{"compound": "V5Ru6Si", "space_group": "Cmmm", "system": "(010) surface, 12.7 Å film", "method": "MACE-MPA-0 (machine-learned potential)", "surface energy [J/m²]": 2.29}
{"compound": "tetragonal W₅Mo", "space_group": "P4/mmm, No. 123", "system": "(110) surface, 6.7 Å film", "method": "r2SCAN meta-GGA", "work function [eV]": 4.87}
{"compound": "tetragonal Pd₂CuAl₃", "space_group": "P4/mmm, No. 123", "method": "r2SCAN meta-GGA", "lattice constant a [Å]": 3.030, "lattice constant c [Å]": 9.011, "density [g/cm³]": 7.173, "mean distance to the nearest neighbour [Å]": 2.607, "shortest distance between two atoms [Å]": 2.589}
{"compound": "rhombohedral InScO₃", "space_group": "R3m, No. 160", "system": "neutral missing scandium atom, 35-atom cell, from the pure elements", "method": "DFT-LDA", "remark": "doubtful: it includes the strain energy of another functional's geometry", "defect formation energy [eV]": 14.15}